Crystal & Space group & System & Functional & Result \\
\hline
LaLu2Cu4 & Immm & H_i & r2SCAN & binding energy of one added H atom 0.77 eV; volume that one added H atom takes up -1.5 Å³; change of the cell's net moment with one H atom added 0.00 μB \\
CsY2Ga6 & P6/mmm & - & PBE & volume 25.2 Å³ per atom \\